First-principles data

We ran PBEsol on HSE06 geometries on an O vacancy with added N (charge -1; 0.8 Å into the orthorhombic Hf0.5Zr0.5O2 from the interface; nearest its centre are N at 0.0 Å, Zr at 2.0 Å and Hf at 2.0 Å) in a stack of (100)-oriented orthorhombic Hf0.5Zr0.5O2 on amorphous SiO2 (remark: atoms' shifts narrowly missed their lab check; one small model of the interface; the alloy is an ordered stand-in) and found that its Zr 3d ΔBE due to the defect (initial state, single atom, r = 3.1 Å from the defect centre) is -0.15 eV, its O 1s ΔBE due to the defect (initial state, single atom, r = 3.1 Å from the defect centre) is -0.22 eV, its Si 2p ΔBE due to the defect (initial state, single atom, r = 3.2 Å from the defect centre) is -0.24 eV and its O 1s ΔBE due to the defect (initial state, single atom, r = 3.2 Å from the defect centre) is -0.22 eV.